Simulation summary

Crystal & Space group & Functional & Lowest zone-center optical phonon frequency (negative if imaginary) [cm⁻¹] \\
\hline
orthorhombic Be$_4$MgSe$_4$Te & Imm2 & PBEsol & 49.16 \\